Computed values

Stillinger-Weber (force field) gives CdZn5S4Te2 (P3m1) a C$_{44}$ of 28.04 GPa, a Poisson's ratio (Voigt–Reuss–Hill average) of 0.332, a polycrystalline longitudinal sound velocity of 5.463 km s⁻¹, a v$_{t}$ (polycrystal) of 2.742 km s⁻¹ and an elastic-constant Debye temperature T$_{D}$ of 319.4 K.
PET-OMAD-S (machine-learned potential) gives Ir$_{3}$Pd$_{3}$Ge$_{2}$Si (P$\bar{6}$) a C$_{44}$ of 78.31 GPa, a Poisson's ratio (Voigt–Reuss–Hill average) of 0.382, a polycrystalline longitudinal sound velocity of 4.543 km s⁻¹, a v$_{t}$ (polycrystal) of 1.985 km s⁻¹ and an elastic-constant Debye temperature T$_{D}$ of 273.4 K.